Calculated properties

compound & symmetry & case & theory & workfunction [eV] & observed \\
\hline
Ca$_8$La & I4/mmm & (100) slab & r2SCAN & 2.88 & - \\
ZrMoMn & Cmcm & (101) slab & r2SCAN & 3.80 & - \\
Ag$_8$Al$_3$ & C2/m & (112) slab & r2SCAN & 4.48 & - \\
NiIr$_8$ & I4/mmm & (301) slab, spin-paired calculation & r2SCAN & 5.53 & - \\
IrB2 & Pmmn & (110) surface & r2SCAN & 4.87 & - \\
anti-rutile dititanium nitride & - & (210) slab & PBEsol & 3.92 & - \\
GdHfRh$_2$ & Fm-3m & (331) slab & r2SCAN & 3.30 & - \\
Zr$_2$Ti$_3$Ge$_4$ & P2$_1$/c & (11-1) slab & r2SCAN & 4.40 & - \\
TiTaN & P2/m & (101) slab & r2SCAN & 3.52 & - \\
LaCu$_3$Si$_2$ & C2/m & (20-1) slab & r2SCAN & 3.90 & - \\
NiIrSi & Pnma & (210) slab, spin-paired calculation & r2SCAN & 5.02 & - \\
YZrRu$_2$ & P4/mmm & (211) slab & r²SCAN+rVV10 & 3.44 & - \\
Ti$_5$Sb$_3$ & P6$_3$/mcm & (11-22) slab & r2SCAN & 3.90 & - \\
Al$_{31}$Bi & Pm-3m & (110) slab & r2SCAN & 4.21 & - \\
Er2Mo2C3 & C2/m & (10-1) surface & r2SCAN & 3.55 & - \\
CaMgTl & Pnma & (101) slab & r²SCAN+rVV10 & 3.09 & - \\
Y$_4$HfN$_5$ & I4/m & (001) slab & r²SCAN+rVV10 & 1.79 & - \\
PdZn4 & I4/m & (101) surface & r2SCAN & 4.29 & - \\
CaLa4N4 & I4/m & (101) surface & PBEsol & 2.36 & - \\
fcc elemental thallium & - & (001) slab & r2SCAN & 3.52 & Tl (phase not stated): work function = 3.84 eV (polycrystal, not well substantiated, contact potential difference) \\
A15 V$_3$As & Pm-3n & (100) slab & r2SCAN & 3.78 & - \\
La$_3$BiO$_2$ & C2/m & (001) slab & r²SCAN+rVV10 & 3.00 & - \\
Y$_4$In$_2$O & P2$_1$/m & (010) slab & r2SCAN & 2.68 & - \\
LuFe$_2$Si$_2$ & I4/mmm & (001) slab & r2SCAN & 2.89 & - \\
Y$_2$CuIn$_8$ & P4/mmm & (112) slab & r2SCAN & 4.00 & - \\
Rh$_2$VSn & I4/mmm & (111) slab & r2SCAN & 4.21 & - \\
SrPd$_2$Bi$_2$ & P2$_1$/m & (11-2) slab & r²SCAN+rVV10 & 3.99 & - \\
B2 PdCu & Pm-3m & (110) slab & r2SCAN & 5.03 & - \\
Ta$_6$ReAu & Pm-3 & (321) slab & r²SCAN+rVV10 & 4.10 & - \\
Y$_6$Ag$_5$Tl & Cmmm & (100) slab & r2SCAN & 3.45 & - \\
TlCu$_4$Te$_3$ & P4/mmm & (103) slab & r2SCAN & 4.55 & - \\
MgPtCd & P63/mmc & (10-10) surface & r2SCAN & 3.64 & - \\